{"formula": "AlN:C (P6₃mc) with [C] = 6.7×10²⁰ cm⁻³ (1.39% of Al sites)", "case": "periodic array of neutral dopants, at the undoped r2SCAN lattice, site symmetry m, no spin-orbit coupling", "xc": "r²SCAN", "remark": "not checked against measurements; another form is close in energy, and other methods may prefer it", "calculated mean energy of the second-lowest majority-spin impurity band in the gap (above the valence band edge) [eV]": 2.63, "calculated bottom of the second-lowest majority-spin impurity band in the gap (above the valence band edge) [eV]": 2.61, "calculated top of the second-lowest majority-spin impurity band in the gap (above the valence band edge) [eV]": 2.64, "filling of the second-lowest majority-spin impurity band in the gap [%]": 100, "share on C of the second-lowest majority-spin impurity band in the gap [%]": 50, "share on C's neighbors of the second-lowest majority-spin impurity band in the gap [%]": 24}
{"formula": "Ru(0001) (clean)", "case": "band of the antisymmetric N-C stretch of CH bonded to two C and N (mixed with the rock of CH3 bonded to C; one mode per cell) at the reacting site after the step SiH3(NiPr2) → SiH3* + NiPr2*, 1.0 nm² cell", "xc": "GGA-PBEsol", "remark": "the product may have lower forms", "mean length of the stretching bonds [Å]": 1.465}